CaNiO$_2$ [R$\bar{3}$m] | r²SCAN+U | bulk modulus: 155 GPa
Cl$_4$KTl$_3$ [Im$\bar{3}$m] | r²SCAN+rVV10 | bulk modulus: 30 GPa
AcMo6Se8 [R-3] | r2SCAN meta-GGA | bulk modulus: 72 GPa
WMo2GaB3 [Cmcm] | r2SCAN meta-GGA | bulk modulus: 279 GPa